DFT results

Crystal, Symmetry, Case, Functional, Result
WPt4, I4/m, "(110) surface, 13.2 Å film", HSE, density of states within about 0.2 eV of the Fermi energy 0.523 states/eV per atom
tetradymite (Bi2Te2S), R-3m, "Si substituting for S, 25% Si", LDA (VWN), computed E_LUMO − E_HOMO 0.000 eV